| formula | case | method | remark | result |
|---|---|---|---|---|
| 2H-MoS2 (space group P63/mmc) doped with 2.3×10²¹ cm⁻³ tellurium occupying 6.25% of the sulfur sites | bulk layered crystal, periodic array of neutral dopants, at the undoped r2SCAN+rVV10 lattice, no spin-orbit coupling | r2SCAN on r2SCAN+rVV10 geometries | not checked against measurements | shift of the valence band edge on doping (aligned at the host's cores) 0.057 eV; spectral weight kept by the valence band edge 95 %; share of the valence band edge on Te 1.2 %; shift of the conduction band edge on doping (aligned at the host's cores) -0.054 eV; spectral weight kept by the conduction band edge 95 %; share of the conduction band edge on Te 4.5 % |
| 2H-MoTe2 (space group P63/mmc) doped with 1.6×10²¹ cm⁻³ sulfur occupying 6.25% of the tellurium sites | bulk layered crystal, periodic array of neutral dopants, at the undoped r2SCAN+rVV10 lattice, no spin-orbit coupling | TASK on r2SCAN+rVV10 geometries | not checked against measurements | shift of the valence band edge on doping (aligned at the host's cores) 0.071 eV; spectral weight kept by the valence band edge 93 %; share of the valence band edge on S 4.1 %; shift of the conduction band edge on doping (aligned at the host's cores) 0.074 eV; spectral weight kept by the conduction band edge 79 %; share of the conduction band edge on S 0.9 % |